zinc scandium aluminum oxide Zn2Sc3AlO8 (R-3m), (0001) biaxial strain, ε = +2% by PET-MAD-S 1.6 (machine-learned potential) -> energy relative to the unstrained cell 9.342 meV/atom, mean in-plane stress, positive in tension 6.454 GPa
bismuth iron aluminum oxide BiFe2AlO6 (R3), (0001) biaxial strain, ε = -4.5% by MACE-MPA-0 (machine-learned potential) -> energy relative to the unstrained cell 34.04 meV/atom, mean in-plane stress, positive in tension -10.59 GPa
SnSi3O8 (C2/m), +0.5% biaxial strain in the (100) plane by rigid-ion Morse (force field) -> energy relative to the unstrained cell 0.713 meV/atom, mean in-plane stress, positive in tension 2.496 GPa
SnGeSi2O8 (Cmm2), +3.6% uniaxial strain along [100], other dimensions held by MACE-MPA-0+D3(BJ) (machine-learned potential) -> energy relative to the unstrained cell 17.50 meV/atom, uniaxial stress, positive in tension 15.77 GPa
TaMnB2 (Amm2), -0.75% biaxial strain in the (010) plane by MACE-MPA-0 (machine-learned potential) -> energy relative to the unstrained cell 1.569 meV/atom, mean in-plane stress, positive in tension -3.445 GPa
Ni-Al compound Ni3Al4 (C2/m), -1% uniaxial deformation along [010] by MEAM (force field) (remark: doubtful: it relaxed to a cell whose proportions differ from the given one's by over 8%) -> energy relative to the unstrained cell 0.513 meV/atom, uniaxial stress, positive in tension -1.155 GPa
Pb2ZrTiO6 (I4/m), -1.5% biaxial strain in the (001) plane by PBEsol -> energy relative to the unstrained cell 5.454 meV/atom, mean in-plane stress, positive in tension -4.462 GPa
Ga8As7P (P3m1), -0.8% biaxial strain in the (0001) plane by LDA -> energy relative to the unstrained cell 1.734 meV/atom, mean in-plane stress, positive in tension -1.494 GPa
In6P5As (C222), (001) biaxial strain, ε = +3% by GFN1-xTB (tight binding) -> energy relative to the unstrained cell 10.33 meV/atom, mean in-plane stress, positive in tension 2.054 GPa
SiSe2 (Ibam), (100) biaxial strain, ε = +0.75% by LDA -> energy relative to the unstrained cell 0.590 meV/atom, mean in-plane stress, positive in tension 0.474 GPa
titanium niobium carbide Ti4Nb4C5 (Cm), (001) biaxial strain, ε = +3.6% by PET-OMat-S (machine-learned potential) -> energy relative to the unstrained cell 37.33 meV/atom, mean in-plane stress, positive in tension 11.94 GPa
magnesium zinc oxide Mg2ZnO3 (P3m1), (0001) biaxial strain, ε = -1.6% by rigid-ion Morse (force field) -> energy relative to the unstrained cell 2.906 meV/atom, mean in-plane stress, positive in tension -2.570 GPa